DFT results

| Formula | Case | Theory | Remark | Result |
|---|---|---|---|---|
| H/InN(0001), with the reaction site excluded from the H coverage | reaction GeH4(g) + NH2* → NH(GeH3)* + H2(g) (exchange with a surface group; the two bonds swap partners) at a surface In atom, 0.75 ML H coverage, H on an adjacent In, 1.30 nm² surface cell | r²SCAN+rVV10 | the saddle may be that of another motion; the surface rearranged as it relaxed | ZPE contribution to the barrier height from an intermediate -0.14 eV; ΔE_ZPE of the TS with respect to the separated reactants -0.09 eV |
| the gas-phase dissociation BMe2(dmp) → BMe(dmp) + CH3 | dmp: 3-dimethylaminopropyl | PBE0-D3(BJ)//ωB97X-D3(BJ) | not checked against measurements | energy required to break the bond at T = 0 K 3.87 eV |
| AlN | substitutional Sc impurity at the Al site adjacent to a substitutional Be impurity at the Al site, charge 0, spin 1/2, about C1 symmetry, nucleus: N with 4 Al at 1.89 to 1.90 Å, 2.87 Å from the atom with the most spin | PBEsol on HSE06 geometries | - | ¹⁴N isotropic hyperfine coupling constant 2.69 MHz; axial part b of the ¹⁴N hyperfine interaction (A∥ = a_iso + 2b) 3.06 MHz; ¹⁴N NQCC 0.27 MHz; Voronoi atomic spin population ρ 0.058 electrons |
| Ti at the Σ = 5 (310)[001] symmetric tilt grain boundary in bcc W | 1.26 solute atoms/nm² | r2SCAN | this method missed its lab check; the solute's site lies off the boundary plane | lowest segregation energy E_seg,min with respect to the most stable solute site in bulk W (negative if bound) 0.09 eV |